Task: estimate the rev-vdW-DF2 result for La2PdCu (space group Amm2) (remark: doubtful: it includes the strain energy of another functional's geometry).
Answer: formation energy from the elements -0.5 eV per atom

Q: What does mBEEF give for LaNiBN (space group P4/nmm) (remark: doubtful: it includes the strain energy of another functional's geometry)?
A: The formation energy from the elements is -1.0 eV per atom.

Task: estimate the LDA result for Ca2Co4Si2GeSb (space group Amm2) (remark: doubtful: it includes the strain energy of another functional's geometry).
Answer: formation energy from the elements -0.6 eV per atom

Q: What does PBEsol give for silver tin chloride (AgSnCl3) (space group P1)?
A: The formation energy from the elements is -0.8 eV per atom.